Q: What does r2SCAN+SOC give for the (001) surface of Zr4TaN4 [I4/m] (9.2 Å film)?
A: The E_vac − E_F is 2.94 eV.

Q: What does DFT (PBEsol) give for the Au2Sn(100) surface [#139] (13.0 Å thick layer)?
A: The E_vac − E_F is 4.64 eV.

Task: estimate the AM05 result for a (110) film of SrCa2Al (about 8 Å thick (on the ordered crystal's own axes)).
Answer: E_vac − E_F 1.93 eV

Task: estimate the rev-vdW-DF2 result for the BaCu2Si(100) surface [#59] (12.5 Å thick layer).
Answer: E_vac − E_F 3.13 eV

Q: What does r2SCAN meta-GGA give for the TaNb2Ge2(100) surface [#127] (3.4 Å thick layer)?
A: The E_vac − E_F is 4.34 eV.

Q: What does r2SCAN+SOC give for the Zr3Au(110) surface [#123] (11.3 Å thick layer)?
A: The E_vac − E_F is 3.84 eV.

Task: estimate the DFT-LDA result for the (100) surface of Hf3Zr2Mn [Cmmm] (4.9 Å film).
Answer: E_vac − E_F 3.88 eV

Task: estimate the MVS result for the CoB(110) surface [#62] (3.9 Å thick layer) (remark: doubtful).
Answer: E_vac − E_F 5.10 eV

Task: estimate the DFT (PBEsol) result for the (110) surface of Mg3RhAg2 [P4/mmm] (11.2 Å film).
Answer: E_vac − E_F 4.07 eV

Q: What does r2SCAN meta-GGA give for the (010) surface of Y6RuRh5 [Cmmm] (14.3 Å film)?
A: The E_vac − E_F is 3.56 eV.

Q: What does DFT (PBEsol) give for the (110) surface of WIr3Co2 [C2/m] (7.6 Å film)?
A: The E_vac − E_F is 4.92 eV.

Q: What does HSEsol give for a (100) film of Nb2In5 (about 10 Å thick)?
A: The E_vac − E_F is 4.13 eV.